First-principles data

crystal & space group & case & functional & result \\
\hline
TlHf₂S₄ & P2/c & - & DFT-r2SCAN & shear elastic modulus 21 GPa; tensile modulus 54 GPa \\
Ti₂W₃N₅ & C2 & - & DFT-r2SCAN & compression modulus 368 GPa \\
NbNi4IrCuTe2 & C2/m & - & DFT-r2SCAN & ΔEf -0.23 eV atom⁻¹ \\
Ti₃Ni₁₂Al & Im3̄m & - & DFT-r2SCAN & square root of the Fermi-surface average of v_F² 2.40 10⁵ m/s; ωp,a 2.53 eV; plasma frequency for light polarized along b 2.53 eV; plasma energy along the c direction 2.53 eV \\
Ba4As2Te & Pnma & - & r2SCAN+rVV10 & magnetic moment 0.00 Bohr magnetons per atom \\
Ni₂Rh₂As₅(0001) slab & P6̄m2 & NSP calculation & DFT-r2SCAN & work function 4.95 eV \\
Pd5Cu2Si & Pbam & (201) surface & DFT-r2SCAN & surface energy σ 1.49 J/m2 \\
Mn₂Fe₂GeAs & Pmma & - & DFT-r2SCAN & maximum local magnetic moment 3.77 μ_B; saturation magnetisation μ_0M_s 0.71 T; absolute spin polarisation at the Fermi level 19 %; energy by which FM order is favored over the best competing order -77 meV per magnetic atom \\
CoCr₂O₆ & P4₂/mnm & neutral O vacancy, oxygen-rich environment & DFT-r2SCAN & ΔEf 2.38 eV \\
Mg₃In₂Sn₃As₈(110) slab & P4̄2m & - & r2SCAN+rVV10 & surface energy σ 0.72 J/m2 \\
SrCaU2O8 & P2/m & - & DFT-r2SCAN & density 7.65 g/cc; formation energy ΔEcp relative to the most competing phases 5 meV per atom; cohesive energy (E_coh) 6.59 eV atom⁻¹ \\
Ta₄W₅ & I4/mmm & - & DFT-r2SCAN & magnetic moment 0.00 Bohr magnetons per atom \\
La₃₂CTe₂₃ & I4̄ & - & DFT-r2SCAN & shear elastic modulus 29 GPa; tensile modulus 75 GPa \\
Al₄Sb₂Te₂Se & Cmc2₁ & carriers: holes & HSE06 with spin-orbit coupling where it matters, averaged at 300 K, over all directions & average hole effective mass (HSE06) 0.81 mₑ \\
Sr₄LaAsSe₄ & I4/m & - & DFT-HSE06 & calculated Eg 1.59 eV \\
Fe₂C₇O₇S₂ & Pnma & - & r2SCAN+rVV10 & density 2.22 g/cc; formation energy ΔEcp relative to the most competing phases 309 meV per atom; cohesive energy (E_coh) 5.66 eV atom⁻¹ \\